Calculated properties

## Zn at the Rh Σ3 (112)[1-10] symmetric tilt GB (fcc), one solute atom per 0.71 nm²
PBEsol results
remark: only its sign in r2SCAN was checked against measurements
Rice-Wang embrittlement energy per solute atom, signed negative for embrittlers and positive for cohesion enhancers, solute at its lowest-energy site on either fracture surface: -0.75 eV

## beta-Ga2O3, defect pair of a sulfur atom occupying an oxygen lattice site and a gallium vacancy, on the Ga site with 4 O neighbours at a mean 1.84 Å and the O site with 3 Ga neighbours at a mean 1.87 Å, net spin 1 μB at charge +2 and 0 μB at charge +1, in a metastable form at charge +1
HISS results
remark: it has rearranged away from the named sites; one charge is never the lowest (negative U); the same atoms are lower as another defect; the host also self-traps holes; such barriers missed their lab check, and real ones can be far lower
height of the crossing point above the initial-state minimum in the configuration coordinate diagram, hole capture at q = +1: 0.84 eV
Marcus barrier height for hole trapping at the defect with charge +1: 0.58 eV

## HfF4(-111), reaction Hf* + 4 F* + 2 Sn(acac)2(g) → Hf vacancy + HfF2(acac)2(g) + 2 SnF(acac)(g) at a top Hf atom (originally bonded to 6 F), 1.78 nm² cell
rev-vdW-DF2//r2SCAN+rVV10 results
remark: r2SCAN+rVV10 missed its lab check on which materials etch
net reaction energy per atom removed: 1.47 eV

## TaCl5 on CH3CH(CH2)CH3-covered, Al-terminated Al3Ta(110) (CH3CH(CH2)CH3 coverage 3.6 nm⁻²), 1.4 nm² cell
r2SCAN+rVV10//rev-vdW-DF2 results
remark: the same calculation in rev-vdW-DF2 missed its lab check on clean surfaces; the layer rearranges into a higher form than its reference, and a lower one may exist
adsorption energy, with more negative values meaning stronger binding: -0.64 eV
change in adsorbate binding energy from the clean surface (positive = weakened, negative = strengthened): 1.93 eV

## WS2, recoiling S atom, 2H polytype, bonded to 3 W, 150-atom cell at 0 K, at r2SCAN+rVV10's lattice, kicked about 3° off [0001], 47° from pointing at a bonded neighbour, on a line that passes 0.2 Å from the S atom 3.1 Å ahead
r2SCAN molecular dynamics results
remark: may be off, as a trajectory didn't conserve energy well
maximum PKA displacement at a recoil energy of 35.7 eV: 4.73 Å

## layered hexagonal (held flat) AlN with Ga on 12.5% of the cation sites and Gd on 12.5% of the cation sites, stress-free, one quasi-random Al36Ga6Gd6N48 cell
HSE06 on r2SCAN+rVV10 geometries results
remark: this method missed its lab check; 4f levels left out
calculated band gap (counting any defect levels): 3.4 eV

## Si2H6 on the Si-terminated CoSi2(111) surface bearing 0.7 1,4-diisopropyl-1,4-diazabutadiene ligands per nm², 1.49 nm² cell, iPr-dad: 1,4-diisopropyl-1,4-diazabutadiene
optB88-vdW//rev-vdW-DF2 results
remark: the same calculation in rev-vdW-DF2 missed its lab check on clean surfaces; the clean surface's cell may differ in width
change in adsorbate binding energy from the clean surface (positive = weakened, negative = strengthened): -0.15 eV

## InMe3 adsorbed on GaN(10-10), with one NH2 on each top Ga and one H on each top N, coverage 1.01 per nm², intact
RPBE-D3//r2SCAN+rVV10 results
remark: not checked against measurements
E_ad (negative values indicate attraction to the surface): -0.94 eV